Calculated properties

Q: What does PBE give for a freestanding sheet of Sc₄Se₂Te₃S (remark: doubtful: it includes the strain energy of another functional's geometry)?
A: The mixing enthalpy ΔH_mix with respect to Sc₂SeTe₂ and Sc₂SeS₂ in the same 2D structure is 35.04 meV/atom.